GGA-PBEsol run on Mg3Sc2O6 (space group R3m) finished: direction-averaged hole mass mh (harmonic mean) = 1.307 m₀